First-principles data

Compound & Space group & Case & Theory & Remark & Result \\
\hline
tetragonal Cs2NiBr5 (cesium nickel bromide) & No. 107 & - & PET-OMat-S (machine-learned potential) & - & shear modulus (Hill average) 4.05 GPa; Young's modulus (Hill average) 10.47 GPa; elastic constant C11 12.74 GPa; elastic constant C12 5.24 GPa; elastic constant C13 6.78 GPa; elastic constant C33 12.35 GPa \\
monoclinic Zr-Pd-Zn-Al compound Zr3Pd3Zn2Al & No. 8 & Cu_Zn, 1-in-12 replacement & GGA-PBEsol & - & substitution energy 0.47 eV \\
trigonal HgP2 (mercury phosphide) & No. 164 & neutral P_Hg, phosphorus-rich, 27 atoms/cell & rVV10 & - & defect formation energy 1.50 eV \\
orthorhombic Al3PAs2 & No. 36 & (010) facet, slab thickness = 10.3 Å & HSE12 & - & calculated smallest direct gap 2.702 eV \\
hexagonal Ti5Ge3 (titanium germanide) & No. 193 & Al_Ge, 1-in-12 replacement & HSE & - & density of states within about 0.4 eV of the Fermi level 0.430 states/eV per atom \\
Ta2W3MoN6 & Cm & neutral O interstitial, 36-atom cell, from the pure elements & r²SCAN & - & defect formation energy 3.61 eV \\
rhombohedral Ca2ZrPbO6 (calcium zirconium lead oxide) & No. 146 & - & HSE & - & calculated band gap 4.14 eV \\
Sr4AlGa5 & Amm2 & - & HSE & doubtful: the cell and its end members may not have kept one structure & energy of mixing from Sr2Ga3 and Sr2Al3 in the Cmcm structure -5.428 meV/atom \\